{"formula": "monoclinic HfO2", "sg": "P21/c", "case": "tellurium substituting for oxygen (Te(O)), O sublattice position coordinated by 4 Hf atoms, mean separation 2.20 Å, total spin magnetization 1 μB (charge state +5), 0 μB (charge state +4), metastable state of the +4 defect", "xc": "DFT-HSE06", "remark": "it has rearranged away from the named sites; one charge is never the lowest (negative U); an unsure charge correction; the host also self-traps holes; such barriers missed their lab check, and real ones can be far lower", "classical hole-capture energy barrier from the crossing of the configuration-coordinate curves, initial charge +4 [eV]": 0.02, "non-radiative hole-capture barrier by Marcus theory, starting from charge state +4 [eV]": 0.02}
{"formula": "beta-Si3N4", "sg": "P63/m", "case": "arsenic substituting for silicon (As(Si)), spin-polarized, total moment 1 μB at charge state 0 and 0 μB at charge state -1, not the lowest-energy structure but a metastable one at charge state -1", "xc": "HISS", "remark": "one charge is never the lowest (negative U); one vibration describes it poorly; from an extrapolated curve; such barriers missed their lab check, and real ones can be far lower", "classical hole-capture energy barrier from the crossing of the configuration-coordinate curves, initial charge -1 [eV]": 2.07}
{"formula": "wurtzite GaN", "sg": "P63mc", "case": "Ga on N's site, net spin 2 μB at charge +2 and 3 μB at charge +1", "xc": "DD-r²SCAN", "remark": "the carrier changes its orbital on the way; such barriers missed their lab check, and real ones can be far lower", "classical electron-capture energy barrier from the crossing of the configuration-coordinate curves, initial charge +2 [eV]": 0.81, "Marcus barrier height for electron trapping at the defect with charge +2 [eV]": 0.97, "non-radiative hole-capture barrier by Marcus theory, starting from charge state +1 [eV]": 0.13}
{"formula": "β-Ga2O3", "case": "nitrogen in an interstitial position (N(i)), spin-polarized, total moment 1 μB at charge state 0 and 0 μB at charge state -1, not the lowest-energy structure but a metastable one at charge state -1", "xc": "DFT-HSE06", "remark": "the host also self-traps holes; such barriers missed their lab check, and real ones can be far lower", "classical hole-capture energy barrier from the crossing of the configuration-coordinate curves, initial charge -1 [eV]": 1.56, "non-radiative hole-capture barrier by Marcus theory, starting from charge state -1 [eV]": 1.03}
{"formula": "alpha-quartz SiO2", "case": "iron substituting for silicon (Fe(Si)), spin-polarized, total moment 4 μB at charge state 0 and 5 μB at charge state -1, not the lowest-energy structure but a metastable one at charge state -1", "xc": "HISS", "remark": "from an extrapolated curve; such barriers missed their lab check, and real ones can be far lower", "classical hole-capture energy barrier from the crossing of the configuration-coordinate curves, initial charge -1 [eV]": 0.44}
{"formula": "4H-SiC", "sg": "P63mc", "case": "interstitial Ni, net spin 2 μB at charge +2 and 1 μB at charge +1, in a metastable form at charge +1", "xc": "DFT-r2SCAN", "remark": "such barriers missed their lab check, and real ones can be far lower", "classical hole-capture energy barrier from the crossing of the configuration-coordinate curves, initial charge +1 [eV]": 0.05, "non-radiative hole-capture barrier by Marcus theory, starting from charge state +1 [eV]": 0.04}
{"formula": "Si", "case": "chromium in an interstitial position (Cr(i)), total magnetic moment 5 μB for q = +1 and 4 μB for q = 0", "xc": "DFT-HSE06", "remark": "one charge would lose its carrier to a band; depends on the cell's size; such barriers missed their lab check, and real ones can be far lower", "classical electron-capture energy barrier from the crossing of the configuration-coordinate curves, initial charge +1 [eV]": 0.00, "Marcus barrier height for electron trapping at the defect with charge +1 [eV]": 0.00}